{"compound": "HgZnBeTe3", "space_group": "Pmn21", "method": "r2SCAN+rVV10", "bulk modulus B [GPa]": 51}
{"compound": "As₂O₃", "space_group": "Cc, No. 9", "method": "r²SCAN", "magnetic moment [μB per atom]": 0.00}
{"compound": "Sn₂Zn₇K₂As₈", "space_group": "P4₂/nmc, No. 137", "method": "r2SCAN+rVV10", "mean atomic volume [Å³/atom]": 23.1}
{"compound": "CsSe₄S₅", "space_group": "P1̄, No. 2", "method": "r2SCAN+rVV10", "area-averaged γ of the equilibrium crystal shape (ECS) [J/m^2]": 0.22, "Wulff area fraction of the main facet family [%]": 28, "equilibrium morphology flatness": 1.2, "Wulff shape elongation": 1.35, "ECS sphericity": 0.84, "5 nm particle formation energy [eV atom⁻¹]": -0.173}
{"compound": "(110)-oriented AcSi₂ surface", "space_group": "I4₁/amd, No. 141", "method": "r2SCAN+rVV10", "surface energy σ [J/m^2]": 0.99}
{"compound": "PtZn₈Te₇", "space_group": "F4̄3m, No. 216", "method": "r²SCAN", "E_form [eV atom⁻¹]": -0.43}
{"compound": "double perovskite NbLa₂LiO₆", "method": "r²SCAN", "rigidity modulus [GPa]": 56.8, "modulus of elasticity [GPa]": 144}
{"compound": "(0001)-oriented TlHf₂₁GeC₁₄Sb₁₃ surface", "space_group": "R3, No. 146", "system": "slab: large", "method": "RPBE", "RPBE adsorption energy of H [eV]": 0.16, "OH adsorption energy (RPBE) [eV]": 0.36, "H adsorption energy minus OH adsorption energy (RPBE) [eV]": -0.20}